Computed values

ScRhIr2 (P4/mmm); GGA-PBEsol; ΔEf -0.59 eV per atom
calcium titanium oxide (Ca3Ti2O7) (I4/mmm, tetragonal); r2SCAN meta-GGA; ΔEf -3.41 eV per atom [experiment: Ca3Ti2O7 (Cmc21): formation enthalpy -3950.5 kJ/mol (298 K)]